Computed values

| Formula | Symmetry | System | expt. | Theory | Remark | Result |
|---|---|---|---|---|---|---|
| MgHgZnTe3(11-20) surface | P3m1 | 4.5 Å thin film | - | DFT (PBEsol) | - | specific surface energy 0.2 J/m2 |
| HfZrSi2Se2 | P4mm | - | - | DFT (PBE) | - | mean atomic volume 19 Å^3/atom |
| CrTaO4 | Cmmm | ruthenium substituting for tantalum, on 1 of 4 sublattice sites | - | DFT (PBE) | doubtful | total spin moment ms of the cell 9 μ_B; maximum site-projected spin moment 2.472 μ_B |
| HfO2 | - | (100) film, about 12 Å thick, with Se for the outermost O | - | DFT-LDA | - | valence band maximum below the vacuum level 5.5 eV |
| Hf3Zr2N5 | Immm | - | - | revTPSS | - | average DOS within approximately ±0.4 eV of the Fermi level 0.305 states/eV per atom |
| Nb2CS2 | - | indium substituting for niobium in a sheet, on 1 of 14 sublattice sites | - | DFT-LDA | - | average DOS within approximately ±0.4 eV of the Fermi level 0.247 states/eV per atom |
| β-tin-type InSb(100) surface | - | 5.8 Å thin film | - | DFT (PBEsol) | - | mean nearest-neighbour distance 3.054 Å; z_max − z_min of the slab's atomic positions 3.608 Å; shortest interatomic contact 3.054 Å |
| chalcopyrite CuAlS2 | - | - | - | DFT (PBE) | - | heat of formation -0.8 eV atom⁻¹ |
| LiInAsCl | R3m | selenium substituting for chlorine, on 1 of 7 sublattice sites | - | PBEsol+D3(BJ) | doubtful: it includes the strain energy of another functional's geometry | ΔE_sub 1.9 eV |
| alpha-cristobalite SiO2 | P41212 | Ga substituting for Si, 12.5% Ga | - | DFT (PBEsol) | doubtful | total spin moment ms of the cell 0.002 μ_B; maximum site-projected spin moment 0.001 μ_B |
| Ga4TeSeS2 | - | neutral gallium antisite on the tellurium site in a sheet, simulation box of 32 atoms | - | vdW-DF-C09 | - | calculated widest band gap in the vicinity of the Fermi level 0.602 eV; calculated ε(lowest unoccupied) − ε(highest occupied) 0.000 eV |
| BeAl2O4 | P21/m | - | - | DFT (PBE) | - | mean bond length at the Al site for 4-fold coordination 1.778 Å |
| HfTiN | Pmn21 | - | - | PET-OMAD-S (machine-learned potential) | - | mean atomic volume 13 Å^3/atom |
| InGaPAs | R3m | neutral phosphorus antisite on the gallium site, 28-atom simulation cell, with respect to the elemental phases | - | DFT (PBE) | - | formation energy E_f 2.2 eV |
| B20 CoSi | P213 | neutral Co vacancy, 32-atom cell, Si-rich | - | DFT (PBEsol) | - | formation energy E_f 0.2 eV |
| β-Si3N4 | P63/m | - | Si3N4 (amorphous): band gap 5.0 eV (298 K) | WC | - | calculated widest band gap in the vicinity of the Fermi level 4.030 eV; calculated ε(lowest unoccupied) − ε(highest occupied) 4.030 eV |
| GaAlAs2(11-20) surface | P3m1 | 4.0 Å thin film | - | DFT (PBE) | - | valence band maximum below the vacuum level 5.6 eV |
| Na2AgCuO4 | Pm | neutral copper antisite on the silver site, (100) biaxial strain ε = +0.5% (indexed on the ordered crystal's axes), 32 atoms per cell | - | DFT-LDA | - | calculated widest band gap in the vicinity of the Fermi level 0.295 eV; calculated ε(lowest unoccupied) − ε(highest occupied) 0.295 eV |
| Mo2CrN3 | P-6m2 | - | - | DFT (PBEsol) | - | second-order elastic constant C33 845.5 GPa; second-order elastic constant C44 141.5 GPa; Poisson's ratio (Voigt–Reuss–Hill average) 0.274 |
| hexagonal La2O3 | P-3m1 | (11-20) surface, 3.9 Å film | La2O3 (C-form, Ia-3): optical gap 5.6 eV (film, onset of strong absorption, UV absorption edge) | HSE06@PBE | - | calculated lowest direct bandgap 4.417 eV |
| Sc2YInAl2N6 | P1 | - | - | DFT (PBE) | - | density ρ 4.352 g/cm^3; mean nearest-neighbour distance 1.993 Å; a 5.203 Å; b-axis lattice constant 6.028 Å; unit-cell parameter c 6.053 Å; mean bond length at the In site for 4-fold coordination 2.213 Å |
| CuPt-ordered Ga2AsSb | R3m | (11-20) surface, 10.4 Å film | - | revPBE | doubtful: it includes the strain energy of another functional's geometry | specific surface energy 0.4 J/m2 |
| HfSTe | P3m1 | freestanding sheet, 2-layer | - | PBE+D3(BJ) | - | average DOS within approximately ±0.2 eV of the Fermi level 0.221 states/eV per atom |
| WSTe | P63mc | freestanding sheet, 1 monolayer | - | DFT (PBE) | doubtful | valence band maximum below the vacuum level 4.3 eV |